DFT results

formula  case  method  remark  mean F-Si ICOHP (added F bonded to 1 Si) [eV]  mean F-Si bond order ICOBI (added F bonded to 1 Si)
α-quartz SiO2(10-10) with 7.6 vicinal silanols per nm², after adsorbing 1.5 HF per nm²  1.31 nm² cell  r²SCAN+rVV10  from a provisional projection  -8.80  0.64
initially bare 4H-SiC(11-20), after adsorbing 3.7 F per nm²  1.07 nm² cell  r²SCAN+rVV10  from a provisional projection  -8.78  0.66